{"compound": "(101) surface of α-cristobalite SiO₂ with a single-silanol density of 4.9 nm⁻²", "system": "etch step (*O)3SiCl + HCl(g) + H2O(g) → (*O)2SiCl2 + *OH + H2O(g) (HCl breaking the Si-O back bond, with H2O as the proton's relay), cell area 1.63 nm²", "method": "HSE06-D3(BJ)//r²SCAN+rVV10", "lowest unoccupied eigenvalue of the reacted slab, referenced to the vacuum level, with no gas-phase products present [eV]": -1.52}